When an O atom (bonded to 2 Ga and 1 Zn; 1.74 Å from the defect) at interstitial H (charge -1; as a hydroxyl; nearest metals Zn at 2.4 Å, Zn at 2.5 Å, Ga at 2.6 Å, Ga at 2.7 Å and Zn at 2.7 Å) in amorphous Ga-Zn mixed oxide with a molar Ga-to-Zn ratio of 1:1 is calculated with r²SCAN (remark: not checked against measurements; a learned potential made the glass; metals trap two of the electrons; includes a lasting rearrangement of the glass; without the cell's charged background, about 0.2 eV higher per unit of positive charge; with the core hole its sign may differ), the initial-state O 1s binding-energy shift (relative to its element's mean in the defect-free film) is -0.22 eV and the initial-state O 1s binding-energy shift (relative to the same atom without the defect) is 0.15 eV.
We ran r²SCAN on an O atom (bonded to 2 Ga and 1 Zn; to 1 Ga and 2 Zn without the defect; 2.49 Å from the defect) at an O vacancy (charge 0; the missing O was bonded to 2 In and 1 Ga; nearest metals Ga at 1.4 Å, In at 2.0 Å, In at 2.0 Å, Ga at 3.1 Å and Zn at 3.1 Å) in low-density non-crystalline InGaZnO4 (mass density 4.75 g/cm³) (remark: not checked against measurements; a learned potential made the glass; with the core hole its sign may differ) and found that its initial-state O 1s binding-energy shift (relative to its element's mean in the defect-free film) is -0.65 eV and its initial-state O 1s binding-energy shift (relative to the same atom without the defect) is 0.18 eV.
When an O atom (bonded to 2 In and 1 Ga; 3.43 Å from the defect) at an O vacancy holding two H (charge 0; as two H on metals; the missing O was bonded to 1 In and 2 Ga; nearest metals Ga at 2.0 Å, Ga at 2.2 Å, In at 2.3 Å, Ga at 2.8 Å and Ga at 3.5 Å) in amorphous In-Ga mixed oxide with a molar In-to-Ga ratio of 1:2 is calculated with r²SCAN (remark: not checked against measurements; a learned potential made the glass; with the core hole its sign may differ), the initial-state O 1s binding-energy shift (relative to its element's mean in the defect-free film) is -0.78 eV and the initial-state O 1s binding-energy shift (relative to the same atom without the defect) is 0.01 eV.
We ran r²SCAN on an O atom (bonded to 2 Ga and 1 Zn; 3.29 Å from the defect) at interstitial H (charge +1; as a hydroxyl; nearest metals Ga at 2.4 Å, Ga at 2.4 Å, Ga at 2.6 Å, Zn at 2.7 Å and Zn at 3.1 Å) in amorphous Ga-Zn mixed oxide with a molar Ga-to-Zn ratio of 5:1 (remark: not checked against measurements; a learned potential made the glass; without the cell's charged background, about 0.2 eV higher per unit of positive charge; with the core hole its sign may differ) and found that its initial-state O 1s binding-energy shift (relative to its element's mean in the defect-free film) is -0.40 eV and its initial-state O 1s binding-energy shift (relative to the same atom without the defect) is -0.13 eV.
When an O atom (bonded to 3 In and 1 Ga; 3.41 Å from the defect) at an O vacancy (charge +2; the missing O was bonded to 4 In; nearest metals In at 2.3 Å, In at 2.3 Å, In at 2.5 Å, In at 2.7 Å and Ga at 3.8 Å) in amorphous In-Ga mixed oxide with a molar In-to-Ga ratio of 2:1 is calculated with r²SCAN (remark: not checked against measurements; a learned potential made the glass; without the cell's charged background, about 0.2 eV higher per unit of positive charge; with the core hole its sign may differ), the initial-state O 1s binding-energy shift (relative to its element's mean in the defect-free film) is 0.05 eV and the initial-state O 1s binding-energy shift (relative to the same atom without the defect) is -0.11 eV.
When an O atom (bonded to 4 Zn; 3.68 Å from the defect) at an O vacancy (charge +2; the missing O was bonded to 1 Ga and 3 Zn; nearest metals Ga at 1.8 Å, Zn at 2.2 Å, Zn at 2.3 Å, Zn at 2.3 Å and Zn at 3.1 Å) in amorphous Ga-Zn oxide (Ga:Zn = 1:2) is calculated with r²SCAN (remark: not checked against measurements; a learned potential made the glass; without the cell's charged background, about 0.2 eV higher per unit of positive charge; with the core hole its sign may differ), the initial-state O 1s binding-energy shift (relative to its element's mean in the defect-free film) is -0.28 eV and the initial-state O 1s binding-energy shift (relative to the same atom without the defect) is 0.06 eV.
When an O atom (bonded to 3 In and 2 Zn; 3.95 Å from the defect) at an O vacancy holding two H (charge 0; as two H on metals; the missing O was bonded to 1 In and 2 Zn; nearest metals Zn at 2.0 Å, In at 2.0 Å, Zn at 2.3 Å, In at 3.2 Å and Ga at 3.5 Å) in amorphous indium gallium zinc oxide with an atomic ratio of In:Ga:Zn = 3:1:2 is calculated with r²SCAN (remark: not checked against measurements; a learned potential made the glass; with the core hole its sign may differ), the initial-state O 1s binding-energy shift (relative to its element's mean in the defect-free film) is 0.07 eV and the initial-state O 1s binding-energy shift (relative to the same atom without the defect) is -0.07 eV.
When an O atom (bonded to 3 Ga; 3.82 Å from the defect) at an O vacancy (charge 0; the missing O was bonded to 4 Ga; nearest metals Ga at 1.2 Å, Ga at 1.7 Å, Ga at 2.2 Å, Ga at 2.5 Å and Ga at 3.5 Å) in amorphous-phase Ga2O3 is calculated with r²SCAN (remark: not checked against measurements; a learned potential made the glass; with the core hole its sign may differ), the initial-state O 1s binding-energy shift (relative to its element's mean in the defect-free film) is -0.29 eV and the initial-state O 1s binding-energy shift (relative to the same atom without the defect) is -0.17 eV.
We ran r²SCAN on an O atom (of a hydroxyl; neighbours In at 2.17 Å (which has 6 O), In at 2.21 Å (5 O), In at 2.38 Å (6 O); H at 0.971 Å; 0.97 Å from the defect) at interstitial H (charge +1; as a hydroxyl; nearest metals In at 2.7 Å, In at 2.7 Å, In at 2.7 Å, In at 3.2 Å and In at 3.8 Å) in amorphous-phase In2O3 (remark: not checked against measurements; a learned potential made the glass; the structure isn't a minimum in HSE06; without the cell's charged background, about 0.2 eV higher per unit of positive charge; with the core hole its sign may differ) and found that its initial-state O 1s binding-energy shift (relative to its element's mean in the defect-free film) is 1.17 eV and its initial-state O 1s binding-energy shift (relative to the same atom without the defect) is 1.88 eV.
When an O atom (bonded to 3 In and 1 Zn; 3.31 Å from the defect) at interstitial H (charge -1; as H on metal; nearest metals In at 1.9 Å, In at 2.2 Å, In at 2.7 Å, In at 2.8 Å and Ga at 2.9 Å) in amorphous indium gallium zinc oxide with an atomic ratio of In:Ga:Zn = 3:2:1 is calculated with r²SCAN (remark: not checked against measurements; a learned potential made the glass; usually not the lowest form at this charge; without the cell's charged background, about 0.2 eV higher per unit of positive charge; with the core hole its sign may differ), the initial-state O 1s binding-energy shift (relative to its element's mean in the defect-free film) is -0.02 eV and the initial-state O 1s binding-energy shift (relative to the same atom without the defect) is -0.36 eV.
When an O atom (bonded to 2 In and 1 Zn; 3.19 Å from the defect) at an O vacancy holding two H (charge 0; as two H on metals; the missing O was bonded to 2 In and 2 Zn; nearest metals Zn at 1.9 Å, In at 2.2 Å, In at 2.5 Å, Zn at 2.7 Å and Zn at 3.6 Å) in amorphous In-Zn mixed oxide with a molar In-to-Zn ratio of 1:5 is calculated with r²SCAN (remark: not checked against measurements; a learned potential made the glass; with the core hole its sign may differ), the initial-state O 1s binding-energy shift (relative to its element's mean in the defect-free film) is -0.28 eV and the initial-state O 1s binding-energy shift (relative to the same atom without the defect) is 0.19 eV.
We ran r²SCAN on an O atom (neighbours Ga at 1.86 Å (which has 4 O), Zn at 1.88 Å (4 O), In at 2.10 Å (6 O)) in amorphous indium gallium zinc oxide with an atomic ratio of In:Ga:Zn = 2:3:1 (defect-free, melt-quenched sample 8) (remark: not checked against measurements; a learned potential made the glass) and found that its initial-state O 1s binding-energy shift (relative to its element's mean in the defect-free film) is -0.19 eV.
We ran r²SCAN on an O atom (neighbours Zn at 1.94 Å (which has 4 O), Ga at 2.01 Å (5 O), Zn at 2.12 Å (4 O), In at 2.33 Å (6 O); 3.14 Å from the defect) at an O vacancy (charge +2; the missing O was bonded to 2 Ga and 2 Zn; nearest metals Ga at 1.9 Å, Zn at 2.4 Å, Ga at 2.4 Å, Zn at 2.5 Å and Zn at 3.6 Å) in amorphous indium gallium zinc oxide with an atomic ratio of In:Ga:Zn = 2:1:3 (remark: not checked against measurements; a learned potential made the glass; includes a lasting rearrangement of the glass; without the cell's charged background, about 0.2 eV higher per unit of positive charge; with the core hole its sign may differ) and found that its initial-state O 1s binding-energy shift (relative to its element's mean in the defect-free film) is 0.55 eV and its initial-state O 1s binding-energy shift (relative to the same atom without the defect) is 0.56 eV.
When an O atom (bonded to 1 In and 2 Ga; 2.66 Å from the defect) at an O vacancy (charge 0; the missing O was bonded to 3 Ga; nearest metals Ga at 1.5 Å, Ga at 1.7 Å, Ga at 1.9 Å, Ga at 3.6 Å and Ga at 3.6 Å) in amorphous In-Ga oxide (In:Ga = 1:5) is calculated with r²SCAN (remark: not checked against measurements; a learned potential made the glass; with the core hole its sign may differ), the initial-state O 1s binding-energy shift (relative to its element's mean in the defect-free film) is -0.41 eV and the initial-state O 1s binding-energy shift (relative to the same atom without the defect) is 0.21 eV.
We ran r²SCAN on an O atom (bonded to 2 In and 2 Zn; 2.88 Å from the defect) at interstitial H (charge -1; as a hydroxyl; nearest metals Zn at 2.2 Å, In at 2.4 Å, In at 2.5 Å, In at 2.7 Å and In at 3.1 Å) in amorphous In-Zn mixed oxide with a molar In-to-Zn ratio of 5:1 (remark: not checked against measurements; a learned potential made the glass; the structure isn't a minimum in HSE06; it may ionize in a larger cell; metals trap two of the electrons, and in HSE06 such forms are almost never as stable as charge +1; includes a lasting rearrangement of the glass; without the cell's charged background, about 0.2 eV higher per unit of positive charge; with the core hole its sign may differ) and found that its initial-state O 1s binding-energy shift (relative to its element's mean in the defect-free film) is 0.36 eV and its initial-state O 1s binding-energy shift (relative to the same atom without the defect) is 0.24 eV.
We ran r²SCAN on an O atom (bonded to 2 In and 2 Zn; 3.57 Å from the defect) at interstitial H (charge -1; as H on metal; nearest metals Zn at 1.6 Å, In at 1.8 Å, Zn at 2.4 Å, Zn at 2.9 Å and Zn at 3.1 Å) in amorphous In-Zn mixed oxide with a molar In-to-Zn ratio of 1:2 (remark: not checked against measurements; a learned potential made the glass; usually not the lowest form at this charge; without the cell's charged background, about 0.2 eV higher per unit of positive charge; with the core hole its sign may differ) and found that its initial-state O 1s binding-energy shift (relative to its element's mean in the defect-free film) is 0.20 eV and its initial-state O 1s binding-energy shift (relative to the same atom without the defect) is -0.04 eV.
When an O atom (bonded to 4 Zn; 3.40 Å from the defect) at interstitial H (charge -1; as H on metal; nearest metals Zn at 1.6 Å, Zn at 1.7 Å, Zn at 2.9 Å, Zn at 3.1 Å and Zn at 3.2 Å) in amorphous In-Ga-Zn oxide (In:Ga:Zn = 1:3:6) is calculated with r²SCAN (remark: not checked against measurements; a learned potential made the glass; usually not the lowest form at this charge; includes a lasting rearrangement of the glass; without the cell's charged background, about 0.2 eV higher per unit of positive charge; with the core hole its sign may differ), the initial-state O 1s binding-energy shift (relative to its element's mean in the defect-free film) is -0.10 eV and the initial-state O 1s binding-energy shift (relative to the same atom without the defect) is 0.08 eV.
When an O atom (bonded to 2 In, 1 Ga and 1 Zn; 3.93 Å from the defect) at an O vacancy (charge +2; the missing O was bonded to 2 In and 1 Zn; nearest metals In at 2.3 Å, Zn at 2.6 Å, Zn at 2.8 Å, In at 2.9 Å and Zn at 3.2 Å) in amorphous indium gallium zinc oxide with an atomic ratio of In:Ga:Zn = 2:1:2 is calculated with r²SCAN (remark: not checked against measurements; a learned potential made the glass; without the cell's charged background, about 0.2 eV higher per unit of positive charge; with the core hole its sign may differ), the initial-state O 1s binding-energy shift (relative to its element's mean in the defect-free film) is 0.24 eV and the initial-state O 1s binding-energy shift (relative to the same atom without the defect) is -0.24 eV.
We ran r²SCAN on an O atom (bonded to 3 In and 1 Zn; 3.68 Å from the defect) at an O vacancy (charge 0; the missing O was bonded to 3 In; nearest metals In at 1.5 Å, In at 2.2 Å, In at 2.6 Å, In at 3.5 Å and Zn at 3.5 Å) in amorphous indium gallium zinc oxide with an atomic ratio of In:Ga:Zn = 5:1:6 (remark: not checked against measurements; a learned potential made the glass; includes a lasting rearrangement of the glass; with the core hole its sign may differ) and found that its initial-state O 1s binding-energy shift (relative to its element's mean in the defect-free film) is -0.27 eV and its initial-state O 1s binding-energy shift (relative to the same atom without the defect) is 0.04 eV.
When an O atom (bonded to 3 In; 2.82 Å from the defect) at an O vacancy (charge +2; the missing O was bonded to 3 In and 1 Ga; nearest metals Ga at 2.2 Å, In at 2.3 Å, In at 2.8 Å and Ga at 3.9 Å) in amorphous In-Ga-Zn oxide (In:Ga:Zn = 10:1:1) is calculated with r²SCAN (remark: not checked against measurements; a learned potential made the glass; includes a lasting rearrangement of the glass; without the cell's charged background, about 0.2 eV higher per unit of positive charge; with the core hole its sign may differ), the initial-state O 1s binding-energy shift (relative to its element's mean in the defect-free film) is -0.29 eV and the initial-state O 1s binding-energy shift (relative to the same atom without the defect) is 0.16 eV.
When an O atom (bonded to 1 In and 3 Zn; 3.36 Å from the defect) at an O vacancy (charge 0; the missing O was bonded to 2 In, 1 Ga and 1 Zn; nearest metals In at 1.7 Å, In at 1.9 Å, Zn at 2.6 Å, Ga at 3.2 Å and Ga at 3.3 Å) in amorphous indium gallium zinc oxide with an atomic ratio of In:Ga:Zn = 5:1:3 is calculated with r²SCAN (remark: not checked against measurements; a learned potential made the glass; with the core hole its sign may differ), the initial-state O 1s binding-energy shift (relative to its element's mean in the defect-free film) is -0.36 eV and the initial-state O 1s binding-energy shift (relative to the same atom without the defect) is -0.33 eV.
When an O atom (bonded to 1 In and 2 Ga; 3.14 Å from the defect) at interstitial H (charge +1; as a hydroxyl; nearest metals Ga at 2.4 Å, Zn at 2.6 Å, Ga at 2.7 Å, Ga at 3.3 Å and In at 3.4 Å) in amorphous indium gallium zinc oxide with an atomic ratio of In:Ga:Zn = 1:2:1 is calculated with r²SCAN (remark: not checked against measurements; a learned potential made the glass; without the cell's charged background, about 0.2 eV higher per unit of positive charge; with the core hole its sign may differ), the initial-state O 1s binding-energy shift (relative to its element's mean in the defect-free film) is 0.36 eV and the initial-state O 1s binding-energy shift (relative to the same atom without the defect) is 0.08 eV.
We ran r²SCAN on an O atom (bonded to 3 Ga and 1 Zn; 3.75 Å from the defect) at interstitial H (charge -1; as a hydroxyl; nearest metals Ga at 2.4 Å, Zn at 2.5 Å, Zn at 2.6 Å, Zn at 2.6 Å and Ga at 2.7 Å) in amorphous Ga-Zn oxide (Ga:Zn = 2:1) (remark: not checked against measurements; a learned potential made the glass; metals trap two of the electrons; includes a lasting rearrangement of the glass; without the cell's charged background, about 0.2 eV higher per unit of positive charge; with the core hole its sign may differ) and found that its initial-state O 1s binding-energy shift (relative to its element's mean in the defect-free film) is 0.45 eV and its initial-state O 1s binding-energy shift (relative to the same atom without the defect) is 0.23 eV.
We ran r²SCAN on an O atom (bonded to 3 In and 1 Ga; 2.68 Å from the defect) at an O vacancy holding two H (charge 0; as two H on metals; the missing O was bonded to 4 In; nearest metals In at 2.1 Å, In at 2.2 Å, In at 2.4 Å, In at 2.6 Å and In at 3.8 Å) in amorphous indium gallium zinc oxide with an atomic ratio of In:Ga:Zn = 3:1:1 (remark: not checked against measurements; a learned potential made the glass; the structure isn't a minimum in HSE06; with the core hole its sign may differ) and found that its initial-state O 1s binding-energy shift (relative to its element's mean in the defect-free film) is 0.66 eV and its initial-state O 1s binding-energy shift (relative to the same atom without the defect) is 0.21 eV.
When an O atom (bonded to 1 Ga and 3 Zn; 3.84 Å from the defect) at interstitial H (charge +1; as a hydroxyl; nearest metals Zn at 2.4 Å, Ga at 2.5 Å, Zn at 2.6 Å, Zn at 2.6 Å and Zn at 2.8 Å) in amorphous Ga-Zn oxide (Ga:Zn = 1:5) is calculated with r²SCAN (remark: not checked against measurements; a learned potential made the glass; includes a lasting rearrangement of the glass; without the cell's charged background, about 0.2 eV higher per unit of positive charge; with the core hole its sign may differ), the initial-state O 1s binding-energy shift (relative to its element's mean in the defect-free film) is -0.24 eV and the initial-state O 1s binding-energy shift (relative to the same atom without the defect) is -0.12 eV.
We ran r²SCAN on an O atom (bonded to 3 In and 1 Zn; 2.65 Å from the defect) at an O vacancy holding one H (charge -1; as H on metal; the missing O was bonded to 1 Ga and 2 Zn; nearest metals Zn at 1.6 Å, Ga at 1.6 Å, Zn at 2.6 Å, Zn at 2.7 Å and Zn at 3.4 Å) in amorphous indium gallium zinc oxide with an atomic ratio of In:Ga:Zn = 2:1:1 (remark: not checked against measurements; a learned potential made the glass; it may ionize in a larger cell; metals trap two of the electrons, and in HSE06 such forms are almost never as stable as charge +1; without the cell's charged background, about 0.2 eV higher per unit of positive charge; with the core hole its sign may differ) and found that its initial-state O 1s binding-energy shift (relative to its element's mean in the defect-free film) is -0.43 eV and its initial-state O 1s binding-energy shift (relative to the same atom without the defect) is -0.18 eV.
We ran r²SCAN on an O atom (bonded to 2 In and 2 Zn; 3.22 Å from the defect) at interstitial H (charge +1; as a hydroxyl; nearest metals In at 2.6 Å, In at 2.7 Å, In at 2.8 Å, In at 2.9 Å and Ga at 3.1 Å) in amorphous indium gallium zinc oxide with an atomic ratio of In:Ga:Zn = 4:2:3 (remark: not checked against measurements; a learned potential made the glass; without the cell's charged background, about 0.2 eV higher per unit of positive charge; with the core hole its sign may differ) and found that its initial-state O 1s binding-energy shift (relative to its element's mean in the defect-free film) is 0.24 eV and its initial-state O 1s binding-energy shift (relative to the same atom without the defect) is 0.09 eV.
When an O atom (neighbours Zn at 1.93 Å (which has 4 O), Zn at 1.98 Å (4 O), Zn at 2.03 Å (4 O), In at 2.25 Å (5 O)) in amorphous In-Zn oxide (In:Zn = 1:3) (defect-free, quenched sample 7) is calculated with r²SCAN (remark: not checked against measurements; a learned potential made the glass), the initial-state O 1s binding-energy shift (relative to its element's mean in the defect-free film) is 0.51 eV.
We ran r²SCAN on an O atom (bonded to 3 Ga and 1 Zn; 2.95 Å from the defect) at an O vacancy (charge 0; the missing O was bonded to 1 In, 2 Ga and 1 Zn; nearest metals Ga at 1.5 Å, Zn at 1.8 Å, In at 2.3 Å, Ga at 2.8 Å and Zn at 3.1 Å) in amorphous indium gallium zinc oxide with an atomic ratio of In:Ga:Zn = 1:4:1 (remark: not checked against measurements; a learned potential made the glass; with the core hole its sign may differ) and found that its initial-state O 1s binding-energy shift (relative to its element's mean in the defect-free film) is 0.28 eV and its initial-state O 1s binding-energy shift (relative to the same atom without the defect) is 0.17 eV.
We ran r²SCAN on an O atom (bonded to 3 In and 1 Zn; 3.43 Å from the defect) at interstitial H (charge +1; as a hydroxyl; nearest metals In at 2.4 Å, Zn at 2.4 Å, In at 2.7 Å, Zn at 2.7 Å and In at 2.7 Å) in amorphous In-Zn mixed oxide with a molar In-to-Zn ratio of 1:1 (remark: not checked against measurements; a learned potential made the glass; without the cell's charged background, about 0.2 eV higher per unit of positive charge; with the core hole its sign may differ) and found that its initial-state O 1s binding-energy shift (relative to its element's mean in the defect-free film) is -0.28 eV and its initial-state O 1s binding-energy shift (relative to the same atom without the defect) is -0.02 eV.
We ran r²SCAN on an O atom (bonded to 4 In; 3.46 Å from the defect) at an O vacancy holding one H (charge +1; as H on metal; the missing O was bonded to 4 In; nearest metals In at 1.9 Å, In at 2.3 Å, In at 2.6 Å, In at 2.8 Å and In at 3.3 Å) in amorphous In-Ga mixed oxide with a molar In-to-Ga ratio of 3:1 (remark: not checked against measurements; a learned potential made the glass; without the cell's charged background, about 0.2 eV higher per unit of positive charge; with the core hole its sign may differ) and found that its initial-state O 1s binding-energy shift (relative to its element's mean in the defect-free film) is 0.26 eV and its initial-state O 1s binding-energy shift (relative to the same atom without the defect) is 0.04 eV.
We ran r²SCAN on an O atom (bonded to 1 In and 2 Ga; 2.94 Å from the defect) at an O vacancy holding two H (charge 0; as two H on metals; the missing O was bonded to 2 In and 1 Ga; nearest metals Ga at 1.7 Å, In at 2.2 Å, In at 2.2 Å, In at 3.6 Å and Ga at 3.7 Å) in amorphous In-Ga oxide (In:Ga = 1:1) (remark: not checked against measurements; a learned potential made the glass; with the core hole its sign may differ) and found that its initial-state O 1s binding-energy shift (relative to its element's mean in the defect-free film) is 0.41 eV and its initial-state O 1s binding-energy shift (relative to the same atom without the defect) is 0.06 eV.